r²SCAN+rVV10 gives Ge-doped polar orthorhombic ZrO2 (Pca2₁) with Ge on 6.25% of cation sites ((111)-oriented film at 0% biaxial strain, single Zr30Ge2O64 special quasirandom structure) a mean Bader charge of Ge of 2.52 e, a mean Bader charge of Zr of 2.69 e and a mean Bader charge of O of -1.34 e. r²SCAN+rVV10 gives Ge-doped polar orthorhombic Hf0.5Zr0.5O2 (Pca2₁) with Ge on 6.25% of cation sites (in-plane cell vectors of the polar phase's (001) plane scaled by -2% biaxial strain, own orientation of lowest energy, one special quasi-random Hf15Zr15Ge2O64 cell) a mean Bader charge of Ge of 2.51 e, a mean Bader charge of Hf of 2.73 e, a mean Bader charge of Zr of 2.69 e and a mean Bader charge of O of -1.35 e.